| compound | system | method | remark | result |
|---|---|---|---|---|
| (0001) surface of β-Si3N4 covered with 6.0 F/nm² and 6.0 NH/nm² | ligand transfer F* + Ga(NMe2)3 → NMe2* + GaF(NMe2)2, which hands NMe2 to a top Si atom (originally bonded to 3 N and 1 F), 1.50 nm² slab cell | rev-vdW-DF2//r2SCAN+rVV10 | not checked against measurements | binding energy of the reactant on the surface before reaction (negative if bound) -0.55 eV; energy of reaction between the separated reactants and the separated products 0.23 eV; ΔE from separated reactants to adsorbed products, prior to desorption -0.22 eV; ΔE_des of the gaseous product 0.45 eV |
| hydrogen-terminated silicon (110) with one Si-H bond per top-layer atom | etch step (*Si)(*SiH)Si(OH)2 + HF(g) → (*Si)SiF(OH)2 + *SiH2 (HF breaking the Si-Si chain bond; once the site has reacted with 1 H2O), A_cell = 1.25 nm² | RPBE//r2SCAN+rVV10 | not checked against measurements | initial-state adsorption energy Ead (negative for binding) -0.28 eV; ΔE (separated reactants → product) 0.02 eV; E(product) − E(separated reactants) at the best site found -0.17 eV |
| bare β-Ga2O3(010) | ligand transfer O* + Hacnac → O-H* + acnac* (acnac = 4-iminopent-2-en-2-olate), which hands acnac to a top Ga atom (originally bonded to 3 O), 1.37 nm² cell | r2SCAN+rVV10 | not checked against measurements; the surface is metastable, as it has a lower form | binding energy of the reactant on the surface before reaction (negative if bound) -2.64 eV; ΔE_rxn (separated reactants → product) -3.04 eV; E_product − E_reactants, with the surface in its lowest-energy form found -3.94 eV |
| NH2-terminated α-cristobalite SiO2(101) (4.9 groups per nm²) | reaction N-H* + MgCp2 → N-Mg(C5H5)* + CpH (first ligand exchange), A_cell = 1.63 nm² | RPBE//r2SCAN+rVV10 | not checked against measurements; a ligand has slipped in that state; the surface is metastable, as it has a lower form | reactant Ead (negative for exothermic adsorption) 0.48 eV |